When the CdSn₃Se₄ (101̄0) surface [R3̄m] (film thickness 4.8 Å) is calculated with PET-OMAD-S (machine-learned potential) (remark: doubtful: the cells may differ in a second way, such as a distortion that only some of them made, so their differences needn't come from the stated change), the surface energy is 0.3 J/m².

When the Al₄N₂PAs (112̄0) surface [P3m1] (film thickness 7.0 Å) is calculated with SevenNet-l3i5 (machine-learned potential), the surface energy is 0.2 J/m².

When the HgZn₂S₃ (112̄0) surface [R3m] (film thickness 5.8 Å) is calculated with r2SCAN+SOC (remark: doubtful: it includes the strain energy of another functional's geometry), the surface energy is 0.4 J/m².

When the (010) surface of Au2ZnAl2 [Pmmn] (4.3 Å film) is calculated with r2SCAN+D3(BJ), the surface energy is 1.2 J/m².

We ran HISS on the Y₅Ag (1 0 1) surface [P4/mmm] (film thickness 13.6 Å) (remark: doubtful: it includes the strain energy of another functional's geometry) and found that its surface energy is 1.1 J/m².

We ran PBEsol on the Sr₂CuFeO₃S (1 0 0) surface [P4/nmm] (film thickness 3.8 Å) and found that its surface energy is 0.8 J/m².

When the Pt₂Au₃Ag₂ (0 0 1) surface [C2/m] (film thickness 17.0 Å) is calculated with PBEsol, the surface energy is 1.2 J/m².

When the Rb₄Au₂O (0 1 0) surface [C2/m] (film thickness 8.7 Å) is calculated with HISS+SOC (remark: doubtful: it includes the strain energy of another functional's geometry), the surface energy is 0.2 J/m².